DFT results

Calculations on R-3m CuInO2(01-12) on P42/mnm MgH2(110) with r2SCAN+rVV10 yield a work of separation of 0.948 J/m², a shortest distance across of 1.86 Å and an interface dipole of 0.0537 eV.

With r2SCAN+rVV10, we obtain for a film of indium(101) on HgIn(01-12) a work of separation of 1.02 J/m², a shortest distance across of 2.94 Å and a contact potential of -0.0308 eV.

With r2SCAN+rVV10, we obtain for F-43m TaRuSb(110) on Pm-3m KMnF3(110), fit 2 a work of separation of 1.41 J/m², a shortest distance across of 2.03 Å and an interface dipole of 0.633 eV.

With r2SCAN+rVV10, we obtain for Fm-3m VN(100) on R-3m PdCoO2(01-15) a work of separation of 2.22 J/m², a shortest distance across of 1.99 Å and a contact potential of -1.94 eV.

With r2SCAN+rVV10, we obtain for a film of Sb2Te(0001) on triclinic HZO(001) [baddeleyite (001)] (remark: this method failed a lab check: work of separation) a work of separation of 0.432 J/m².

Calculations on a film of tetragonal molybdenum dioxide (100) on platinum(111), fit 2 with r2SCAN+rVV10 yield a work of separation of 1.91 J/m², a shortest distance across of 2.01 Å and a contact potential of 0.302 eV.

With r2SCAN+rVV10, we obtain for a film of Cs2Se3(010) on silicon(110), fit 3 a work of separation of 0.694 J/m², a shortest distance across of 2.38 Å and an interface dipole of -2.63 eV.

With r2SCAN+rVV10, we obtain for a film of tin dioxide (110) on aluminum tantalate (010) a work of separation of 1.28 J/m², a shortest distance across of 1.81 Å and an interface dipole of 0.412 eV.